hydroxylated monoclinic HfO₂(1̄11) surface (2.3 terminal OH/nm², 2.3 bridging OH/nm²), C atom (in C5MoO5; bonded to O and Mo; C-O 1.14 Å, C-Mo 2.08 Å; one of 4 alike) of the adsorbed product of the step Mo(CO)6 → Mo(CO)5* + CO, at a coverage of 0.76/nm²; r2SCAN+rVV10 (remark: the product may have lower forms); height h above the top non-H atom of the adsorbate-free slab 2.2 Å
S occupying Al sites at the coincidence-lattice interface of RuAl(110) against N-terminated TiN(111), interfacial solute density of one atom per 1.64 nm², 13:21 surface cells in coincidence at 11.3°, TiN side strained by 1.7% and -1.2%; GGA-PBEsol (remark: the same calculation in r2SCAN missed its lab check; an idealized interface, with no sites tried inside the TiN); change in ideal work of separation per segregant atom, Rice-Wang thermodynamic model, segregant on the RuAl fracture surface (negative if embrittling) -1.38 eV
monoclinic Ga₂O₃, O-site P (P_O), 4i Wyckoff site, 3 Ga neighbours, mean distance 1.87 Å, chemical potentials set to the elemental phases; HSE06 (remark: an unsure finite-size correction; not checked against measurements); formation energy in the +5 charge state with the Fermi level at the valence band maximum -5.33 eV
AlMe3 adsorbed on hydroxylated bixbyite Y2O3(111), with 3.1 bridging OH per nm², coverage 0.52 per nm², intact; HSE06-D3//r2SCAN+rVV10 (remark: not checked against measurements); energy of adsorption from one-half of an isolated hexamethyldialuminum molecule -2.40 eV
the gas-phase ion-pair formation e⁻ + In(NCO) → In⁺ + NCO⁻ + e⁻; r2SCAN-D4//ωB97X-D3(BJ) (remark: not checked against measurements); thermodynamic threshold energy at 0 K 6.66 eV
bare Ru(0001), reaction Ru(cymene)(chd) → C16H21Ru* + H* (by C-H scission; Ru(cymene)(chd) = (1,3-cyclohexadiene)(p-cymene)ruthenium) at a full inhibitor layer of acetylacetone (enol) (bound by Hacac → C5H7O2* + ½ H2; 2.5 per nm²), 1.57 nm² cell; r2SCAN+rVV10 (remark: not checked against measurements; a spectator ligand has slipped on or left its metal; other bonds change too; the inhibitors move aside, over an unknown barrier); ΔE_r for forming the adsorbed products from the non-interacting reactants -0.29 eV
H-transfer step from adsorbed CHCOH to the Cu(111) surface, CHCOH* → CCOH* + H*; rev-vdW-DF2; r(C···H) of the scissile bond in the transition structure 1.70 Å; rigid-slab imaginary frequency at the first-order saddle point, given as a positive number 1058 cm^-1; net charge on the adsorbate at the saddle point (Bader partitioning) -0.70 e; zero-point energy correction to the forward activation energy -0.18 eV
ordered Hf₀.₅Zr₀.₅O₂ [Pc], defect pair of the O vacancy and Zr-site Al (V_O–Al_Zr), polar orthorhombic phase, Hf and Zr in alternate (001) planes, charge -1, on the O site with 2 Hf at 2.12 to 2.24 Å and 2 Zr at 2.15 to 2.26 Å, atom: Zr with 6 O at 2.06 to 2.27 Å, 2.1 Å from the defect; PBEsol ΔSCF on r2SCAN geometries (remark: such values missed their lab check, which had only other elements); Zr 3d XPS chemical shift relative to the defect-free host -1.36 eV
GaP [P6₃mc], γ-line for a rigid shift of 1/3[21̄1̄0] on the (0001) plane, on the shuffle plane; r²SCAN (remark: not checked against measurements); γ_us (normal relaxation only) 1613 mJ/m²; normalised shear displacement at the peak of the γ-line, out-of-plane relaxation only 0.5; theoretical shear strength from the maximum slope of the γ-surface slip path, with relaxation only perpendicular to the slip plane 14.07 GPa
amorphous SiOCN with 11% H (modelled as Si40O40N18C10H14), reaction Si-N + H2O → Si-OH + H-N of one molecule with one Si-N bond, mean over 3 typical bonds; r2SCAN+rVV10 (remark: this method missed its lab check on reaction energies; the glass is a bond-switching model; at some sites the attacked bond doesn't fully break; at some sites it includes a lasting rearrangement of the glass); reaction energy ΔE referenced to the isolated molecule and the bare glass, negative if favorable 0.72 eV
initially bare m-ZrO₂(1̄11) at an oxygen replacement density of 3.0 nm⁻², with 2 F taking the place of each O, reaction O(surface) + 2 HF(g) → 2 F(surface) + H2O(g), lateral cell area of 1.33 nm²; HSE06//r2SCAN+rVV10 (remark: not checked against measurements); cumulative average reaction energy up to this coverage, starting from zero -2.05 eV; mean reaction energy between 1.5 nm⁻² and this coverage -1.87 eV
step from cyclo[CCCH₂CHCHCCH₂CH]* and O* (initial state) to cyclo[CCCH₂CHCHCCHCH]* and OH* (final state) on the Rh(111) facet; rev-vdW-DF2; r(C···H) of the scissile bond in the transition structure 1.46 Å; length of the forming H-O bond in the transition state 1.20 Å; rigid-slab imaginary frequency at the first-order saddle point, given as a positive number 1510 cm^-1; net charge on the adsorbate at the saddle point (Bader partitioning) -1.10 e; zero-point energy correction to the forward activation energy -0.17 eV
Ti(NH2)Cl2 adsorbed on N/Ti-terminated TiN(100); rev-vdW-DF2 (remark: this method missed its lab check); formation energy (reference phases: Ti(s), HCl(g), NH₃(g), H₂(g)) -5.26 eV
the gas-phase ion-pair formation e⁻ + GeMeF → GeMe⁺ + F⁻ + e⁻; PBE0-D3(BJ)//ωB97X-D3(BJ) (remark: not checked against measurements); thermodynamic threshold energy at 0 K 9.11 eV
dissociative electron ionisation of an isolated FeOF molecule into FeF⁺, atomic oxygen and 2 outgoing electrons; PBE0-D3(BJ)//ωB97X-D3(BJ) (remark: not checked against measurements; a ground state's spin is unsure); thermodynamic threshold energy at 0 K 12.53 eV
selenium–indium neutral-atom pair in isolation, lowest of the calculated electronic states; scalar-relativistic r2SCAN; energy of the highest occupied orbital at an internuclear distance of 1.4 Å -4.44 eV; energy of the highest occupied orbital at an internuclear distance of 1.5 Å -4.78 eV; energy of the highest occupied orbital at an internuclear distance of 1.6 Å -5.10 eV; energy of the highest occupied orbital at an internuclear distance of 1.8 Å -5.63 eV; energy of the highest occupied orbital at an internuclear distance of 2 Å -6.01 eV; energy of the highest occupied orbital at an internuclear distance of 2.2 Å -6.04 eV
substitutional W at the Ru site 2.1 Å below the Al/Ru-terminated RuAl(110) surface; r2SCAN+rVV10 on rescaled rev-vdW-DF2 geometries (remark: the same calculation in rev-vdW-DF2 missed its lab check on pure metals; the slab may have a lower magnetic state); energy to replace one ruthenium atom with tungsten using the elemental solids as reservoirs 0.39 eV; seg. energy (ref. like site at depth 4.2 Å, negative favors this site) -0.94 eV
the reaction SiH4* + Cl* → SiH3* + HCl* on Mo/Si-terminated tetragonal MoSi2(110); harmonic transition-state theory on RPBE//rev-vdW-DF2; log10 of the forward reaction rate per site in s⁻¹ at unit coverages and 200 °C 0.5; log10 of the forward reaction rate per site in s⁻¹ at unit coverages and 300 °C 2.6; log10 of the forward reaction rate per site in s⁻¹ at unit coverages and 400 °C 4.1; base-10 logarithm of the per-site reverse rate constant in s⁻¹ at 300 °C and unit coverages 12.3
amorphous Al2O3, reaction Al-O + HF → Al-F + H-O of one molecule with one Al-O bond, at one 1.79 Å bond picked as typical, with the attacked Al bonded to 4 O, and the leaving O to 3 Al at angles of 125° and 134° to the bond, before the molecule comes; r2SCAN+rVV10 (remark: a learned potential made the glass); QTAIM charge of the attacked Al center 2.49 e; partial charge (Bader) on the leaving O -1.67 e
InGaZnO₄ with an amorphous structure, O atom (bonded to 3 In and 1 Ga; 2.67 Å from the defect) at an O vacancy (charge +2; the missing O was bonded to 3 In and 1 Ga; nearest metals Ga at 2.1 Å, In at 2.3 Å, In at 2.4 Å, In at 2.5 Å and Zn at 3.1 Å); r²SCAN (remark: such values missed their lab check; a learned potential made the glass; includes a lasting rearrangement of the glass); C_Q(¹⁷O) 2.52 MHz; EFG asymmetry parameter η 0.89
gas-phase dissociation Ta(NtBu)(NMe2)2 → Ta(NMe2)2 + NtBu; ωB97M-V//ωB97X-D3(BJ) (remark: not checked against measurements); D_0 5.82 eV
reaction of Ti(OH)₃–OTi(OH)₃ (model compound for TiO₂) with HF and the H₃O⁺ ion that cleaves the Ti–O linkage in water, pathway with the new ligand coordinating to the metal first, 3 additional explicit waters, preformed etchant complex at 1 mol/L; r2SCAN-D4/SMD//B3LYP-D4 (remark: this method missed its lab check; the metal has fewer neighbors than in many solids, so may react far more easily than its film; the metal may hold too few waters; ωB97M-V's barriers on metals are below measured ones; forms with a further bridge, which can be much lower, were left out); ΔG‡(25 °C, largest rise from reactants or any earlier minimum) 48.7 kJ mol⁻¹; log10 of the Eyring rate constant per bond (s⁻¹) at 25 °C and 1 M preassociated etchant 4.3
the reaction Ta(N(CH3)2)2* + H* → Ta(N(CH3)2)* + HN(CH3)2* on Al-terminated Al3Ta(110); RPBE//rev-vdW-DF2 (remark: this method puts whole depositions too far uphill); energy change of the surface reaction, each species adsorbed on its own -0.26 eV
a-InGaZnO (In:Ga:Zn = 1:1:4), O atom (bonded to 1 Ga and 3 Zn at 1.91 to 2.00 Å), defect-free quenched configuration #1; r2SCAN with semicore states (remark: such values missed their lab check; a learned potential made the glass); C_Q(¹⁷O) 2.05 MHz